First-principles data

Task: estimate the scalar-relativistic Hartree-Fock result for the Zn–Br pair (neutral atoms, isolated) (lowest potential curve found, separated-atom asymptote set to zero) (remark: not checked against measurements).
Answer: interaction energy ΔE_int at 0.6 Å 937.4 eV, interaction energy ΔE_int at 0.7 Å 546.2 eV, interaction energy ΔE_int at 0.8 Å 306.4 eV, interaction energy ΔE_int at 0.9 Å 179.8 eV, interaction energy ΔE_int at 1 Å 110.3 eV and interaction energy ΔE_int at 1.1 Å 69.90 eV